Q: What does DFT (r2SCAN) give for monoclinic Cd1 Ir2 Pt2 Th5 (#10)?
A: The net moment is 0.00 μB/atom.

Q: What does DFT (r2SCAN) give for CaPd2O2(SeO4) (P-1)?
A: The density is 5.12 g/cm³, the energy above competing phases is 79 meV/atom, the cohesive energy is 4.23 eV/atom and the states at Fermi level is 0.15 per eV per atom.

Q: What does r2SCAN+U give for the (11-20) surface of MnF3 (R-3) (remark: perhaps lowered by a distortion)?
A: The surface energy is 0.56 J/m2.

Task: estimate the DFT (r2SCAN) result for hexagonal C6 Nb1 (#191) (remark: the magnetic order is undecided).
Answer: net moment 0.12 μB/atom

Q: What does r2SCAN+rVV10 give for orthorhombic As1 Ru2 (#62)?
A: The density is 11.12 g/cm³, the cohesive energy is 5.58 eV/atom and the states at Fermi level is 0.589 per eV per atom.

Q: What does r2SCAN+rVV10 give for the (112) surface of NaHgBi (Pnma)?
A: The surface energy is 0.42 J/m2.

Q: What does DFT (r2SCAN) give for the (021) orthorhombic B1 Co9 surface (#63)?
A: The surface energy is 2.71 J/m2.

Q: What does DFT (r2SCAN) give for the (101) tetragonal calcium difluoride surface (#136)?
A: The surface energy is 0.66 J/m2.
Experimentally, CaF2 (Fm-3m) has a surface energy of 0.45 J/m² (experimental).